DFT results

N dangling bond with three Ga back bonds close to the interface of Al2O3 on (0001) Al0.25Ga0.75N, 1.0 Å into the Al0.25Ga0.75N from interface 2, the N face, (000-1), of Al0.25Ga0.75N against Al2O3, total charge 0, reaction: N-H → bare N + H on a nearby anion
functional: r2SCAN
remark: one path at one site in one model; not checked against measurements
activation barrier in the forward direction: 1.75 eV
activation energy of the reverse reaction: 0.08 eV
ΔE_rxn: 1.67 eV

a Ga dangling bond (backed by three N) near the interface of HfO2 on GaN(0001), 0.7 Å into the GaN from interface 1, the Ga face, (0001), of GaN against HfO2, total charge 0, reaction: Ga• + HF → Ga-F + H
functional: r2SCAN+rVV10
remark: one path at one site in one model; the released atom ends up bonded, not free; not checked against measurements
activation barrier in the forward direction: 0.75 eV

a Ge dangling bond (backed by two Ge and one Si) near the interface of SiO2 on relaxed Si0.25Ge0.75(001), 0.5 Å into the Si0.25Ge0.75 from interface 2, total charge 0, reaction: Ge-H → H in one of that atom's back bonds
functional: HSE06
remark: one path at one site in one model; this method missed its lab check
activation barrier in the forward direction: 1.45 eV

a regular C-C bond near the interface of SiO2 on the polar faces of 4H-SiC (model 4), 1.1 Å into the 4H-SiC from interface 1, the Si face, (0001), of 4H-SiC against SiO2, total charge 0, reaction: C-C + H2S → C-SH + H-C
functional: HISS
remark: one path at one site in one model; an end point may not be fully relaxed; more than one step, with one saddle converged; not checked against measurements
activation barrier in the forward direction: 3.39 eV

•Si≡Si3 defect near the HfSiO4/Si(001) interface, 0.5 Å into the Si from interface 2, the lower (001) face of Si against HfSiO4, total charge 0, reaction: Si• + HCl → Si-Cl + H
functional: HSE06
remark: one path at one site in one model; a route with other bond changes is lower; the released atom ends up bonded, not free; not checked against measurements
activation barrier in the forward direction: 0.63 eV
activation energy of the reverse reaction: 1.95 eV

a Si dangling bond (backed by one Ge, one O and one Si) near the interface of HfO2/SiO2 on Si0.5Ge0.5(001) strained to Si, 0.7 Å into the Si0.5Ge0.5 from interface 1, the upper (001) face of Si0.5Ge0.5 against SiO2, total charge +1, reaction: Si-H + H on an anion → bare Si + H2
functional: r2SCAN
remark: one path at one site in one model; the same calculation in HSE06 missed its lab check
activation barrier in the forward direction: 0.18 eV
activation energy of the reverse reaction: 0.28 eV
ΔE_rxn: -0.10 eV

Si DB (back-bond neighbors: 1 Ge, 1 O, 1 Si) near the SiO2/strained Si0.5Ge0.5(001) interface (in-plane lattice constant of Si), 0.7 Å into the Si0.5Ge0.5 from interface 2, total charge -1, reaction: Si-H → H in one of that atom's back bonds
functional: HISS
remark: one path at one site in one model; a carrier stays in the bands, so the reacting atoms have another charge; the same calculation in HSE06 missed its lab check
activation barrier in the forward direction: 2.16 eV
activation energy of the reverse reaction: 0.12 eV
ΔE_rxn: 2.04 eV

dangling orbital on arsenic coordinated by two Ga and one Al in the vicinity of the interface that Al2O3 forms with the As-terminated (001) surface of GaAs, 1.0 Å into the GaAs from interface 2, the lower As-terminated (001) face of GaAs against Al2O3, total charge 0, reaction: As• + NH3 → As-NH2 + H
functional: HISS
remark: one path at one site in one model; the released atom ends up bonded, not free; not checked against measurements
activation barrier in the forward direction: 1.43 eV
activation energy of the reverse reaction: 1.59 eV
ΔE_rxn: -0.16 eV

O vacancy close to the interface of a HfO2/SiO2 gate stack on Si0.75Ge0.25(001) biaxially strained to match Si, 1.2 Å into the amorphous SiO2 from interface 1, the upper (001) face of Si0.75Ge0.25 against SiO2, total charge 0, reaction: Si-Si + HF → Si-F + H-Si
functional: RPBE
remark: one path at one site in one model; may include a change elsewhere in the stack; not checked against measurements
activation barrier in the forward direction: 1.19 eV
activation energy of the reverse reaction: 2.55 eV
ΔE_rxn: -1.36 eV

near-interface O vacancy in SiO2/Si(110), 2.6 Å into the amorphous SiO2 from interface 1, total charge 0, reaction: Si-Si + H2 → Si-H + H-Si
functional: r2SCAN
remark: one path at one site in one model; may include a change elsewhere in the stack; not checked against measurements
activation barrier in the forward direction: 2.16 eV
activation energy of the reverse reaction: 2.93 eV
ΔE_rxn: -0.77 eV

non-defect Si-O bond near the interface of a-SiO2 covered by a-Al2O3, 0.4 Å into the amorphous Al2O3 from interface 1, total charge 0, reaction: Si-O + H2 → Si-H + H-O
functional: RPBE
remark: one path at one site in one model; more than one step, with one saddle converged; not checked against measurements
activation barrier in the forward direction: 2.71 eV
activation energy of the reverse reaction: 2.09 eV

•Ge≡Ge3 defect near the Al2O3/Ge(001) interface, 0.7 Å into the Ge from interface 1, the upper (001) face of Ge against Al2O3, total charge 0, reaction: Ge-H + H′2 → Ge-H′ + HH′
functional: r2SCAN
remark: one path at one site in one model; an end point may not be fully relaxed; more than one step, with one saddle converged; the path dips below its start; HSE06 and r2SCAN have different tops; not checked against measurements
activation barrier in the forward direction: 0.88 eV

a Ga dangling bond (backed by three N) near the interface of SiO2 on the polar faces of Al0.25Ga0.75N, 0.6 Å into the Al0.25Ga0.75N from interface 1, the metal face, (0001), of Al0.25Ga0.75N against SiO2, total charge 0, reaction: among the atoms of Ga• + H2S, a step that breaks Ga-O and S-H and forms Al-S, Ga-O and O-H
functional: HSE06
remark: one path at one site in one model; a more direct path may be much lower; more than one step, with one saddle converged; not checked against measurements
activation barrier in the forward direction: 1.22 eV
activation energy of the reverse reaction: 1.41 eV

V_O near the interface of m-HfO2 (001) over amorphous SiO2, 2.2 Å into the amorphous SiO2 from interface 1, total charge 0, reaction: among the atoms of Si-Si + HCl, a step that breaks Si-Si and Cl-H and forms Hf-Cl, Hf-O, Si-Cl, Si-O and Si-H
functional: r2SCAN+rVV10
remark: one path at one site in one model; a more direct path may be much lower; HSE06 and r2SCAN have different tops; not checked against measurements
activation barrier in the forward direction: 1.32 eV
activation energy of the reverse reaction: 3.53 eV

near-interface Ge dangling bond (back bonds: 2 Ge, 1 O) in HfO2 on Ge(001), 0.4 Å into the Ge from interface 2, the lower (001) face of Ge against HfO2, total charge +1, reaction: Ge-H → bare Ge + H in a nearby bond
functional: HISS
remark: one path at one site in one model; a route with other bond changes is lower; more than one step, with one saddle converged; a carrier stays in the bands, so the reacting atoms have another charge; not checked against measurements
activation barrier in the forward direction: 2.00 eV
activation energy of the reverse reaction: 0.60 eV

N dangling bond (backed by two Si) near the interface of Si3N4 on GaN(1-100), 3.1 Å into the amorphous Si3N4 from interface 1, total charge 0, reaction: N• + H2 → N-H + H
functional: HSE06
remark: one path at one site in one model; not checked against measurements
activation barrier in the forward direction: 0.29 eV
activation energy of the reverse reaction: 0.93 eV
ΔE_rxn: -0.63 eV

near-interface Si dangling bond (back bonds: 2 Si, 1 O) in HfO2 on Si(001), 0.4 Å into the Si from interface 1, the upper (001) face of Si against HfO2, total charge 0, reaction: Si-F + H2O → Si-OH + HF
functional: r2SCAN+rVV10
remark: one path at one site in one model; an end point may not be fully relaxed; more than one step, with one saddle converged; not checked against measurements
activation barrier in the forward direction: 0.69 eV
activation energy of the reverse reaction: 0.05 eV

•Ge≡Ge3 defect near the GeO2/Ge(001) interface, 1.5 Å into the Ge from interface 2, total charge -1, reaction: Ge-H + H in a bond of the channel → bare Ge + H2
functional: r2SCAN
remark: one path at one site in one model; the bonds that change differ from those named; may include a change elsewhere in the stack; an end point may not be fully relaxed; not checked against measurements
activation barrier in the forward direction: 1.22 eV

a regular Si-O bond near the interface of Si4O5N2 on Si(001), 1.4 Å into the amorphous Si4O5N2 from interface 1, total charge 0, reaction: among the atoms of Si-O + H2O, a step that breaks O-H and forms Si-O and O-H
functional: RPBE
remark: one path at one site in one model; a more direct path may be much lower; not checked against measurements
activation barrier in the forward direction: 2.09 eV
activation energy of the reverse reaction: 0.75 eV

a C dangling bond (backed by three C) near the interface of SiO2 on diamond(111), 0.7 Å into the diamond from interface 1, total charge 0, reaction: C• + HF → C-F + H
functional: RPBE
remark: one path at one site in one model; not checked against measurements
activation barrier in the forward direction: 3.25 eV
activation energy of the reverse reaction: 0.76 eV
ΔE_rxn: 2.49 eV

oxygen vacancy near the a-SiO2/β-Ga2O3(-201) interface, 0.9 Å into the β-Ga2O3 from interface 2, total charge +1, reaction: H in the O vacancy → the vacancy + H on a nearby anion
functional: HISS
remark: one path at one site in one model; not checked against measurements
activation barrier in the forward direction: 1.77 eV

near-interface Ge dangling bond with two Si and one Ge back-bonds at SiO2 on strain-relaxed Si0.75Ge0.25(001), 1.4 Å into the Si0.75Ge0.25 from interface 1, total charge +1, reaction: Ge-H + H in a bond of the channel → bare Ge + H2
functional: HISS
remark: one path at one site in one model; the reactants have a lower arrangement; the same calculation in HSE06 missed its lab check
activation barrier in the forward direction: 0.90 eV
ΔE_rxn: 0.00 eV

AsGaIn≡As• centre near the interface of Al2O3 on As-terminated In0.5Ga0.5As(001), 1.4 Å into the In0.5Ga0.5As from interface 2, the lower As-terminated (001) face of In0.5Ga0.5As against Al2O3, total charge 0, reaction: among the atoms of As• + H2S, a step that forms As-S
functional: HSE06
remark: one path at one site in one model; a more direct path may be much lower; the start was held apart, and is no minimum; a doubtful saddle; no saddle lies above both ends; not checked against measurements
activation barrier in the forward direction: 0.00 eV

regular O atom near the interface of amorphous SiO2 on rutile SnO2(101), 1.9 Å into the amorphous SiO2 from interface 1, total charge +1, reaction: O-H → H on another O, sought towards the channel's middle
functional: HSE06
remark: one path at one site in one model; a route with other bond changes is lower; not checked against measurements
activation barrier in the forward direction: 1.08 eV
activation energy of the reverse reaction: 0.33 eV

dangling bond on an N atom bonded to two Si, near Si3N4/polar-Al0.25Ga0.75N interfaces, 4.8 Å into the amorphous Si3N4 from interface 2, the N face, (000-1), of Al0.25Ga0.75N against Si3N4, total charge 0, reaction: N-H + H′2 → N-H′ + HH′
functional: RPBE
remark: one path at one site in one model; more than one step, with one saddle converged; HSE06 and r2SCAN have different tops; not checked against measurements
activation barrier in the forward direction: 1.58 eV
activation energy of the reverse reaction: 1.58 eV